[DFT (r2SCAN)] ScBiO4 (space group P2/c), (001) facet, t_film = 8.0 Å: surface energy σ = 1.39 J/m^2
[rVV10] AsP (space group C2/m), free-standing 2D crystal, 2L: ionization potential = 5.33 eV
[DFT (r2SCAN)] TaNb2Al (space group P4/mmm), (110) surface, 7.2 Å film: avg. NN distance r_NN = 2.782 Å, separation of the film's two opposite outermost atomic planes = 5.230 Å, minimum distance between any two atoms = 2.758 Å
[DFT-PBEsol] Pd8GaTe2 (space group P-1), (100) facet, t_film = 8.1 Å (remark: doubtful: the cells may differ in a second way, such as a distortion that only some of them made, so their differences needn't come from the stated change): E_vac − E_F = 4.78 eV
[DFT-PBEsol] ThTlAuSe3 (space group Cmcm): computed bandgap = 1.44 eV
[MACE-MPA-0 (machine-learned potential)] TiNb3Al12 (space group Im-3m): enthalpy of formation = -0.30 eV/atom
[hybrid DFT (HSE06)] CsNiBr3 (space group P63/mmc), (11-20) surface, 14.8 Å film: ionization potential = 6.70 eV
[PBEsol+DMFT] MnI4 (space group P-1): maximum PM-phase persistent d-shell moment = 3.733 μB, largest instantaneous d-electron local moment = 3.907 μB
[DFT (r2SCAN)] YScCu2O2TeSe (space group Imm2): enthalpy of formation = -2.02 eV/atom
[DFT (r2SCAN)] BaLaAu2Zn2 (space group P-3m1), Al_Zn, site fraction 1/8: a = 4.627 Å, lattice constant c = 8.362 Å, ⟨d⟩ from the doped site to its 3 NNs = 2.614 Å, change in average atomic volume = 0.460 %
[DFT-PBEsol] NiAlSn (space group F-43m), Sn_Ni^0, supercell of 24 atoms: DOS near E_F (about ±0.4 eV) = 0.280 states/eV per atom
[DFT-PBEsol] Sr2Ni2Pd4Sn (space group C2): average volume per atom = 18.5 Å³ per atom